V2WTa2C5 (R-3m)
functional: MACE-MPA-0 (machine-learned potential)
cell volume per atom: 10.2 Å3/atom